Computed values

| compound | symmetry | theory | computed band-gap energy [eV] |
|---|---|---|---|
| Ga9Al7O24 | #146 | HSE06 | 5.83 |
| Lu12Zr11PO41N | Cm | r²SCAN | 3.99 |
| NaGa3Ge | #123 | r²SCAN | 0.00 |
| yttrium fluorosulfide (YSF) | #198 | HSE06 | 5.08 |